Calculated properties

Crystal, Symmetry, System, Functional, Remark, Result
tetragonal NbScO4, I41/a, -, r²SCAN, -, electron density-of-states effective mass 8.2 m_0; effective density of states in the conduction band at 300 K 5.9e+20 cm^-3; energy separation to the next conduction band 0.00 eV; mh* 2.5 m_0; hole density-of-states effective mass 4.4 m_0; effective DOS Nv (T = 300 K) 2.3e+20 cm^-3
trigonal SnSrGe, P3m1, -, r²SCAN, "metallic, and in good metals electrons carry most of the heat", B/G ratio 1.64; longitudinal sound velocity vL 3.89 km/s; transverse acoustic velocity 2.26 km/s; mean acoustic wave velocity 2.51 km/s; Debye temperature 242 K; amorphous limit of the lattice thermal conductivity 0.49 W/m·K
monoclinic Au5Rh2La5, C2/m, -, r²SCAN, -, formation enthalpy -0.8 eV per atom
trigonal SnTe2, P-3m1, 119Sn Mössbauer spectrum, r²SCAN+rVV10, -, Sn IS vs. CaSnO3 or SnO2 1.81 mm/s; Mössbauer quadrupole splitting of tin -0.07 mm/s; electric field gradient Vzz at Sn 0.90 ×10²¹ V/m²; quadrupole asymmetry parameter for tin 0.00